crystal  symmetry  case  functional  average volume per atom [Å³ per atom]
HfMnCoPt  Pmmm, No. 47  biaxial ε∥ = -0.5%, (001) plane  PBEsol  14.2
Li4HF3  Pm-3m  -0.75% uniaxial strain along [111]  HSE06  8.0
CS2  P42/mnm  at 1 GPa  HSE06+D3  25.8
TiW₂NiSi₄  Pm, No. 6  +1.2% [010] uniaxial strain  r²SCAN  13.7
InAlAs2  P3m1  -  SCAN  25.4
V₂Sn  I4/mmm, No. 139  -  PET-MAD-S 1.6 (machine-learned potential)  15.8
SrAu₂GeS₂Se₂  P2₁2₁2, No. 18  P21212 chemical order, 54% hetero-pairs  PBEsol  24.8
Ti₃SnC  Pm3̄m, No. 221  -  PBEsol  14.8
ordered SiS₀.₅Se₁.₅  C2/m, No. 12  C2/m chemical order, 0% hetero-pairs  r2SCAN+D3(BJ)  27.1
Ru₂AgCu₅  P3m1, No. 156  -1.5% [0001] uniaxial strain  PET-OMat-S (machine-learned potential)  13.1
InBAsSb  P4/mmm, No. 123  -  r²SCAN  20.7
Pb₂Ge₂SSe₃  I4/mmm, No. 139  at 4 GPa  SCAN  23.7
ZnGaAsS  R3m, No. 160  biaxial ε∥ = -0.8%, (0001) plane  PET-MAD-S 1.6 (machine-learned potential)  21.1
Ag3Co3Al  R3m  no spin  r²SCAN  13.6
Pt₇Ge  Fm3̄m, No. 225  -1% [110] uniaxial strain  r²SCAN  15.3
Ag₂AsOF₅  Imm2, No. 44  biaxial ε∥ = -2%, (001) plane  HSE06  17.6
Ba3MoO6  C2/m  -  PBEsol  16.6
TiZr₂S₅Se  Cm, No. 8  -  HSE06+D3  22.5
C3H5NTe2  P-1  at 2 GPa  HSE06+D3  13.2
C₄H₅N₃Se  P1̄, No. 2  at 1.5 GPa  PET-OMat-S+D3(BJ) (machine-learned potential)  9.8
In₇PAs₄Sb₂  R3m, No. 160  biaxial ε∥ = +4.5%, (101̄0) plane  r²SCAN  31.7
ordered Ba₀.₂₅Ca₀.₇₅Se  P4/mmm, No. 123  -  PET-OMAD-S (machine-learned potential)  28.3
SnSb₃  R3̄m, No. 166  -2% [112̄0] uniaxial strain  SevenNet-l3i5 (machine-learned potential)  31.5
Mg4SSe3  Amm2  +1.2% biaxial strain in the (001) plane  PBEsol  25.3